Q: What does r2SCAN give for rhombohedral CdGeO$_{3}$ (R$\bar{3}$c)?
A: The mass density is 7.458 g/cm^3, the avg. NN distance r$_{NN}$ is 1.972 angstrom, the cell length a is 5.274 angstrom, the lattice parameter c is 12.92 angstrom and the average distance from the Cd site to its 3 nearest neighbors is 2.205 angstrom.
When CdGeO3 (diopside type, C2/c) is measured, the density is 5.7 g/cm³ (direct density measurement).

Task: estimate the PBEsol result for La3CuZrS7 (P63).
Answer: mass density 4.809 g/cm^3, avg. NN distance r$_{NN}$ 2.443 angstrom, cell length a 9.979 angstrom, lattice parameter c 6.373 angstrom and average distance from the Zr site to its 4 nearest neighbors 2.398 angstrom

Task: estimate the r2SCAN result for triclinic HfSnK$_{2}$Se$_{4}$ (P$\bar{1}$).
Answer: mass density 5.186 g/cm^3, avg. NN distance r$_{NN}$ 2.846 angstrom, cell length a 8.263 angstrom, b lattice parameter 8.437 angstrom and lattice parameter c 8.670 angstrom

Q: What does r2SCAN give for triclinic Zn$_{2}$Au$_{3}$Cu$_{3}$Ba$_{8}$ (P1)?
A: The mass density is 6.131 g/cm^3, the avg. NN distance r$_{NN}$ is 2.964 angstrom, the cell length a is 6.593 angstrom, the b lattice parameter is 6.594 angstrom and the lattice parameter c is 13.36 angstrom.

Q: What does HSE06 give for tetragonal VCaO$_{2}$H (P4/mmm)?
A: The mass density is 3.895 g/cm^3, the avg. NN distance r$_{NN}$ is 2.000 angstrom, the cell length a is 3.887 angstrom, the lattice parameter c is 3.499 angstrom and the average distance from the Ca site to its 12 nearest neighbors is 2.660 angstrom.

Task: estimate the HSE06 result for Cs2CaMgAg2S4 (C222).
Answer: mass density 3.707 g/cm^3, avg. NN distance r$_{NN}$ 2.662 angstrom, cell length a 6.722 angstrom, b lattice parameter 14.73 angstrom, lattice parameter c 6.099 angstrom and average distance from the Ca site to its 4 nearest neighbors 2.714 angstrom

Task: estimate the PBEsol result for tetragonal NiPt$_{6}$Co (P4/mmm).
Answer: mass density 19.10 g/cm^3, avg. NN distance r$_{NN}$ 2.701 angstrom, cell length a 3.824 angstrom, lattice parameter c 7.657 angstrom and average distance from the Co site to its 12 nearest neighbors 2.702 angstrom

Task: estimate the PBEsol result for hexagonal W$_{2}$TiCr$_{2}$N$_{5}$ (P$\bar{6}$m2) (P$\bar{6}$m2-type order, 0% pairs of dissimilar atoms).
Answer: mass density 10.69 g/cm^3, avg. NN distance r$_{NN}$ 2.087 angstrom, cell length a 2.802 angstrom and lattice parameter c 26.95 angstrom

Q: What does r2SCAN give for trigonal CrV$_{6}$Ge (P$\bar{3}$)?
A: The mass density is 6.837 g/cm^3, the avg. NN distance r$_{NN}$ is 2.404 angstrom, the cell length a is 6.656 angstrom and the lattice parameter c is 8.171 angstrom.

Q: What does PBEsol give for tetragonal Al$_{2}$Cu$_{3}$Co (P4mm)?
A: The mass density is 7.064 g/cm^3, the avg. NN distance r$_{NN}$ is 2.464 angstrom, the cell length a is 2.916 angstrom, the lattice parameter c is 8.395 angstrom and the average distance from the Cu site to its 8 nearest neighbors is 2.505 angstrom.

Task: estimate the PBEsol result for tetragonal Al$_{8}$Co (I4/mmm).
Answer: mass density 3.393 g/cm^3, avg. NN distance r$_{NN}$ 2.662 angstrom, cell length a 8.339 angstrom, lattice parameter c 3.868 angstrom and average distance from the Al site to its 12 nearest neighbors 2.777 angstrom

Q: What does HSE06 give for Cs2Ca2PAs (Pmma)?
A: The mass density is 3.452 g/cm^3 and the avg. NN distance r$_{NN}$ is 3.189 angstrom.

Task: estimate the r2SCAN result for orthorhombic In$_{2}$AgAu$_{2}$Ni$_{3}$ (Amm2).
Answer: mass density 12.07 g/cm^3, avg. NN distance r$_{NN}$ 2.745 angstrom, cell length a 4.446 angstrom, b lattice parameter 5.720 angstrom, lattice parameter c 9.815 angstrom and average distance from the In site to its 12 nearest neighbors 2.808 angstrom

Task: estimate the r2SCAN result for Zr4PdSi4 (C2/m).
Answer: mass density 6.225 g/cm^3, avg. NN distance r$_{NN}$ 2.559 angstrom, cell length a 9.891 angstrom, b lattice parameter 3.811 angstrom, lattice parameter c 8.770 angstrom and angle between the a and c axes of the conventional cell 109.7 °

Q: What does r2SCAN give for hexagonal close-packed Ta?
A: The mass density is 16.20 g/cm^3, the avg. NN distance r$_{NN}$ is 2.894 angstrom, the cell length a is 2.894 angstrom, the lattice parameter c is 5.115 angstrom and the average distance from the Ta site to its 12 nearest neighbors is 2.974 angstrom.
Experiment gives Ta (cubic, Im-3m) a density of 16.6 g/cm³.

Task: estimate the HSE06 result for anatase-type ZrO$_{2}$.
Answer: mass density 4.782 g/cm^3, avg. NN distance r$_{NN}$ 2.069 angstrom, cell length a 4.002 angstrom, lattice parameter c 10.69 angstrom and shortest interatomic distance involving Zr 2.069 angstrom
In experiments on ZrO2 (phase not stated), the density is 6.1 g/cm³ (structural zirconia ceramic).